{"formula": "the reactant complex of the gas-phase oxidative addition RhCl(PF3)2 + CH3CH2I → Rh(C2H5)ClI(PF3)2", "case": "singlet", "xc": "ωB97X-D3(BJ)", "entropy at 298 K and 1 bar relative to the separated reactants [J/(mol K)]": -176.8, "total Hirshfeld charge on the first reactant's atoms [e]": -0.24}